Simulation summary

Q: What does hybrid DFT (HSE06) give for H interstitial near the HfO$_{2}$–Ge(001) interface (0.1 Å into the Ge from interface 2, the lower (001) face of Ge against HfO2, bonded to 1 O at charge +1, bonded to 1 O at charge -1) (remark: one site in one model; a metastable level; includes a wider rearrangement of the stack; the H stays a proton, with its electrons on the stack's own atoms; this method missed its lab check)?
A: The vertical trap level E$_{T}$ − E$_{V}$(Ge) for charge 0 → -1 is 0.58 eV, the relaxation energy after the vertical transition from charge 0 to -1 is 0.19 eV and the configuration coordinate displacement ΔQ for the 0/-1 transition is 4.3 amu^½ Å.